Q: What does rev-vdW-DF2 give for AuCs3Br (Ama2)?
A: The V/N is 58.1 Å³ per atom.

Task: estimate the Meep, on r2SCAN with the gap of HSE06 result for ScLiS2 (R-3m).
Answer: 248 nm extinction ratio as a wire-grid polarizer 17.2 dB and optical transmission through the wire-grid polarizer (WGP) at 248 nm 57 %

Q: What does r2SCAN give for CaAs2O6 (P-31m) (temperature: 300)?
A: The κ_L along the highest-κ direction at 300 K (r2SCAN, BTE) is 21.73 W m⁻¹ K⁻¹, the average lattice thermal conductivity κ_L at 300 K without isotope scattering (Boltzmann transport equation, r2SCAN) is 17.24 W m⁻¹ K⁻¹, the Γ_4ph/Γ_total of heat-carrying phonons at 300 K (r2SCAN, BTE) is 3.4 %, the phonon mean free path at which the normalized cumulative κ_L reaches 0.5 (BTE with r2SCAN, T = 300 K) is 34.7 nm, the aa component of the lattice thermal conductivity tensor at 300 K (BTE with r2SCAN force constants) is 21.73 W m⁻¹ K⁻¹ and the r2SCAN lattice thermal conductivity κ_L in the b direction at 300 K from the phonon Boltzmann equation is 21.73 W m⁻¹ K⁻¹.

Q: What does r2SCAN+rVV10 give for In3S4 (Fd-3m)?
A: The transport spin polarization (negative if minority spins dominate) is 0.00 %, the rms Fermi velocity is 6.24 10⁵ m/s, the smallest principal plasma frequency is 3.64 eV, the ρλ product is 23.4 10⁻¹⁶ Ω m², the resistivity × electron MFP, best axis is 23.4 10⁻¹⁶ Ω m² and the product of bulk resistivity and mean free path along the least favourable axis is 23.4 10⁻¹⁶ Ω m².